Within PBE, tetragonal strontium disilicide is found to have a density of states within about 0.2 eV of the Fermi level of 0.284 states/eV per atom, a shear modulus (Hill average) of 37.89 GPa and a Young's modulus (Hill average) of 91.82 GPa.